| Crystal | Space group | Case | Functional | Remark | Result |
|---|---|---|---|---|---|
| the reaction AlH* → Al* + H* on Ru(0001) | - | - | rev-vdW-DF2 | this method missed its lab check | reaction barrier measured from the adsorbed reactant 0.03 eV |
| H-covered Si(001)-2×1, strained by +3.0% in its plane | - | reaction GeH4(g) + H* → GeH3* + H2(g) (exchange with a surface group; the two bonds swap partners) at a surface Si atom, 2.51 nm² cell | rev-vdW-DF2//r²SCAN+rVV10 | not checked against measurements; a lower path may exist | energy barrier measured from the adsorbed state 2.34 eV; saddle-point energy relative to the separated reactants 2.12 eV; reverse barrier height with respect to the products in their adsorbed state 2.45 eV; overall kinetic barrier for reaction and desorption (largest cumulative climb between any state and a later one) 2.34 eV |
| low-k organosilicate glass (SiCOH) with a 2:3 CH3:Si ratio (Si27C18O45H54 supercell) | - | reaction Si-O + H2 → Si-H + H-O of one molecule with one Si-O bond, at one 1.63 Å bond picked for a low transition state, with the attacked Si bonded to 3 O and 1 C, and the leaving O to 2 Si at an angle of 134° to the bond | transition-state theory on r²SCAN+rVV10 | not checked against measurements; the glass is a bond-switching model; may be several orders of magnitude too high; no tunnelling or back reaction | decadic logarithm of the rate coefficient in s⁻¹ for a molecule in the site neighbouring the bond at 25 °C -29.2; log10 of the rate in s⁻¹, normalized per bond, at the equilibrium gas loading for 1 bar and 25 °C -35.2 |
| second intermediate in the aqueous cleavage of the Si-H bond of SiF3-H by F⁻ | - | 3 further explicit waters, etchant at 1 mol/L, associative path; at this point: adduct | B3LYP-D4/C-PCM | - | Si–H distance to the leaving group 1.493 Å; interatomic distance between Si and O in the new bond 2.007 Å; angle between the newly bound group and the leaving group at the reaction center 86 deg |
| reaction SiOH* → OH* + Si* on Si-terminated hexagonal MoSi2(10-11) | - | - | harmonic transition-state theory on optB88-vdW//rev-vdW-DF2 | the same calculation in rev-vdW-DF2 missed its lab check on barriers | log10 k_fwd (s⁻¹) at 200 °C 3.1; log10 k_fwd (s⁻¹) at 300 °C 4.7; log10 k_fwd (s⁻¹) at 400 °C 5.8; log10 of the reverse reaction rate per site in s⁻¹ at unit coverages and 300 °C 4.1 |
| amorphous InGaZnO4 of low density (5.24 g/cm³) | - | O atom (bonded to 1 In and 3 Zn; 3.01 Å from the defect) at an O vacancy holding one H (charge -1; as H on metal; the missing O was bonded to 1 In, 1 Ga and 1 Zn; nearest metals Zn at 1.5 Å, Ga at 1.9 Å, In at 2.2 Å, Zn at 2.7 Å and In at 3.1 Å) | r2SCAN | such values missed their lab check; a learned potential made the glass; metals trap two of the electrons, and in HSE06 such forms are almost never as stable as charge +1 | ¹⁷O C_Q 1.73 MHz; electric field gradient asymmetry parameter 0.29 |
| seventh intermediate in the aqueous cleavage of the Si-N bond of Si(NH2)3-NHSi(NH2)3 (a cluster model of silicon nitride) by HF with H3O⁺ | - | 3 further explicit waters, etchant at 1 mol/L, its parts already together, associative path; at this point: adduct | B3LYP-D4/C-PCM | - | Si–N distance to the leaving group 1.978 Å |
| wurtzite ZnO | P63mc | Ag on Zn's site | r2SCAN | - | nearest-neighbor Ag-O distance (charge state 0) 2.11 Å; off-center distance of the Ag dopant, charge state 0 0.03 Å; nearest-neighbor Ag-O distance (charge state -1) 2.26 Å; off-center distance of the Ag dopant, charge state -1 0.16 Å |